Formula  Symmetry  Theory  Static dielectric constant for point-charge screening
fergusonite samarium niobate  -  DFT-r2SCAN  18.6
LiBaN  Pnma  DFT-r2SCAN  19.8
CoSi$_{3}$P$_{3}$  P2$_{1}$  DFT-r2SCAN  19.6
MgBe4Te5  P3m1  r2SCAN+rVV10  8.2
RbZnScS3  Cmcm  r2SCAN+rVV10  11.6
SrHf(BO$_{3}$)$_{2}$  R$\bar{3}$  DFT-r2SCAN  10.8
KCu2VSe4  Ama2  r2SCAN+rVV10  10.8